Calculated properties

Compound	Space group	System	Functional	Result	lab value
SrCo2(AsO4)2	R-3, rhombohedral	-	r²SCAN+U	one-dimensional r.m.s. amplitude of vibration of strontium atoms at 0 K 0.053 angstrom; one-dimensional r.m.s. amplitude of vibration of cobalt atoms at 0 K 0.041 angstrom; one-dimensional r.m.s. amplitude of vibration of arsenic atoms at 0 K 0.035 angstrom; one-dimensional r.m.s. amplitude of vibration of oxygen atoms at 0 K 0.060 angstrom	-
TaO2	I41/a, tetragonal	at 300 K	DFT (r2SCAN)	heat-carrier mean free path (median) 25 nm; κ-weighted median phonon speed 2.7 km s⁻¹; median phonon lifetime (heat-carrying modes) 7.0 ps	-
AgF	P63/mmc, hexagonal	-	DFT (r2SCAN)	energy above the convex hull 0.0 meV atom⁻¹; E_coh 3.03 eV per atom; ρ 7.43 g/cm3	AgF (Fm-3m): cohesive energy 571 kJ/mol (heats of formation), density 7.076 g/cm³ (293 K)
elpasolite Cs2NaLaCl6	Fm-3m	-	r²SCAN+rVV10	calculated band gap 5.40 eV	-